| Formula | Space group | System | Theory | Remark | Result |
|---|---|---|---|---|---|
| GaAl2BSb4 | R3m | - | PET-OMat-S (machine-learned potential) | without LO-TO splitting | top zone-centre optical mode 517 cm-1 |
| RbK3N4F2 | Cm | - | PBEsol | - | cell volume per atom 18.8 A^3/atom |
| ZnIrBa2O6 | Fm-3m, #225 | at 3 GPa | r2SCAN | not the ground state; without LO-TO splitting | top zone-centre optical mode 750 cm-1 |
| AlCd2LiSe4 | I-4, #82 | at 8 GPa | PBEsol | without LO-TO splitting | top zone-centre optical mode 495 cm-1 |